A neutral iron monovacancy in EuFe4Al8 (I4/mmm) (26-atom cell) was studied in DFT-HSE06, where its density of states within about 0.4 eV of the Fermi energy equals 0.288 states/eV per atom, its spin polarization near EF equals -18.81 %, its total magnetization of the cell equals 30.94 μB and its maximum spin magnetic moment on a single atom equals 6.852 μB.
Zr3NiSi3 (C2/m) was studied in DFT-HSE06, where its density of states within about 0.4 eV of the Fermi energy equals 0.348 states/eV per atom.